Computed values

| Compound | Space group | System | Method | Remark | Result | observed |
|---|---|---|---|---|---|---|
| Ta2NbAl9 | No. 69 | - | r2SCAN | - | density of states within about 0.4 eV of the Fermi level 0.160 states/eV per atom | - |
| Sn3S2Se4 | No. 164 | - | rVV10 | without LO-TO splitting | highest zone-center phonon frequency 294 cm⁻¹ | - |
| Cs2LaBiSe4 | No. 10 | - | PBEsol | - | lowest optical phonon at the zone centre (negative if imaginary) 37.26 cm⁻¹; mean electronic relative permittivity 6.956; long-wavelength refractive index (mean over directions) 2.638 | - |
| Hf2TeSe5 | No. 6 | - | rVV10 | - | density of states within about 0.4 eV of the Fermi level 0.178 states/eV per atom; shear modulus (Hill average) 16.53 GPa; Young's modulus (Hill average) 42.43 GPa; highest zone-centre vibration of the computed cell 235.0 cm⁻¹; energy of mixing from HfSe3 and HfTe3 in the P21/m structure -6.498 meV/atom; Poisson's ratio (Hill average) 0.283 | - |
| LuIrSi3 | No. 107 | - | HSE06 | - | volume 16.6 Å³ per atom | - |
| La2ZnPdO6 | R-3 | - | PET-OMat-S (machine-learned potential) | without LO-TO splitting | highest zone-center phonon frequency 590 cm⁻¹ | - |
| tetragonal double perovskite Sr2CdWO6 | - | at 6 GPa | r²SCAN+D3(BJ)-ATM | - | lowest optical phonon at the zone centre (negative if imaginary) -68.76 cm⁻¹; mean electronic relative permittivity 4.354; long-wavelength refractive index (mean over directions) 2.087; birefringence (extraordinary less ordinary index) 0.011 | - |
| O | No. 12 | - | rVV10 | - | theoretical smallest direct gap 1.038 eV | - |
| In2ZrF6 | No. 164 | - | r²SCANh | - | theoretical smallest direct gap 4.537 eV | - |
| Hg2ZnSeTe2 | Imm2 | at 6 GPa | PBEsol0 | - | theoretical smallest direct gap 1.153 eV | - |
| RbVF6 | No. 166 | - | LDA | - | formation energy -3.05 eV per atom | - |
| TaMn3S8 | No. 166 | - | rVV10 | - | elastic constant C13 14.72 GPa; elastic constant C33 46.04 GPa; elastic constant C44 5.67 GPa; highest zone-centre vibration of the computed cell 372.3 cm⁻¹; largest spin moment on one atom 2.568 μB; Poisson's ratio (Hill average) 0.290 | - |
| Ca2Au | No. 139 | - | SCAN | - | formation energy -0.71 eV per atom | - |
| NaTlSe2 | R3m | - | LDA | - | volume 24.2 Å³ per atom | - |
| HfTa3Rh4 | Cm | - | HSE06 | - | theoretical band gap 0.00 eV | - |
| CuGePSe | No. 160 | - | HSE06 | - | volume 20.5 Å³ per atom | - |
| ScGaN2 | Cm | - | r2SCAN | - | lowest optical phonon at the zone centre (negative if imaginary) 135.4 cm⁻¹ | - |
| Cs5CuSb2 | R-3m | - | r2SCAN | - | volume 44.7 Å³ per atom | - |
| MgLa2SiO6 | No. 148 | - | PBEsol | - | mean electronic relative permittivity 4.742; long-wavelength refractive index (mean over directions) 2.178; birefringence (extraordinary less ordinary index) -0.022 | - |
| Ba2BeN2 | No. 139 | +0.75% uniaxial strain along [100] | PBEsol+D3(BJ) | doubtful | static dielectric constant 39.2 | - |
| hcp Pb | P63/mmc | started as C2/m | PBEsol | - | bulk modulus 48 GPa | bulk modulus = 46.63 GPa (hcp, high-pressure phase, extrapolated to zero pressure, diamond anvil XRD) |
| Y3Au2Ga | P4/mmm | - | PBEsol | - | resistivity times mean free path, ρλ (in the basal plane) 15.92 10⁻¹⁶ Ω m²; resistivity times mean free path, ρλ (along c) 18.90 10⁻¹⁶ Ω m²; Poisson's ratio (Hill average) 0.322; longitudinal speed of sound in a polycrystal 3.834 km/s; transverse speed of sound in a polycrystal 1.966 km/s; elastic Debye temperature 233.0 K | - |
| Ti8Mo2NiPt | No. 139 | - | LDA | doubtful: it includes the strain energy of another functional's geometry | formation energy -0.28 eV per atom | - |
| Hf2CoN | Cmcm | -0.8% uniaxial strain along [010] | PET-MAD-S 1.6 (machine-learned potential) | - | volume 13.7 Å³ per atom | - |
| NiIn4 | No. 221 | - | r2SCAN | - | density of states within about 0.2 eV of the Fermi level 0.508 states/eV per atom; Drude plasma energy (mean over directions) 6.611 eV; resistivity times mean free path, ρλ (mean over directions) 10.66 10⁻¹⁶ Ω m² | - |
| KInCl4 | No. 88 | - | r2SCAN | - | highest zone-centre vibration of the computed cell 317.3 cm⁻¹ | - |
| Zn2Cd2SeTe3 | Amm2 | - | PBEsol | - | highest zone-centre vibration of the computed cell 186.1 cm⁻¹ | - |
| TiPd5 | Cmmm | - | EAM (force field) | - | bulk modulus 156 GPa | - |
| SrBi2O4 | No. 12 | -0.75% biaxial strain in the (100) plane | PBE0+SOC | - | theoretical smallest direct gap 4.385 eV | - |
| Hf3Mo | No. 71 | - | PBEsol | without LO-TO splitting | highest zone-center phonon frequency 193 cm⁻¹ | - |
| Ga2B2AsBi3 | No. 5 | - | r²SCAN+SOC | - | formation energy 0.35 eV per atom | - |
| Ga2Al2As3Sb | No. 35 | - | PBEsol+D3(BJ) | - | theoretical smallest direct gap 0.385 eV | - |